Computed values

crystal & space group & method & result \\
\hline
Y$_{2}$Zn$_{4}$AlGa$_{3}$ & C222 & MS1 & cell volume per atom 17.9 Å3/atom \\
ordered Mg$_{0.8}$Zn$_{0.2}$O & R-3m & r²SCAN & conduction-band effective mass 0.40 m_0 \\
MoW2B6 & R-3m & GGA-PBEsol & cell volume per atom 8.7 Å3/atom \\
AlP$_{2}$ & P6/mmm & r²SCAN & electronic density of states near the Fermi level (within about 0.2 eV) 0.399 states/eV per atom; average electron speed at the Fermi level 12.04 10⁵ m/s \\